Computed values

transition-state theory on HSE06-D3(BJ)//r2SCAN+rVV10 run on low-cristobalite SiO2(101) carrying 4.9 single (Q³) SiOH groups per 100 Å², reaction O-AlH2(NEtMe2)* + H2O → O-AlH(OH)(NEtMe2)* + H2 (co-reactant's ligand exchange; following O-H* + AlH3(NEtMe2) → O-AlH2(NEtMe2)* + H2; the grafted Al is bonded to one O of the surface), calculated in a cell of 1.63 square nanometers (remark: r2SCAN+rVV10 missed its lab check on barriers) finished: log10 of the rate constant of crossing the barrier in s⁻¹ (from the adsorbed state, 300 °C) = 6.9, log10 of the rate constant of crossing the barrier in s⁻¹ (from the adsorbed state, 400 °C) = 7.6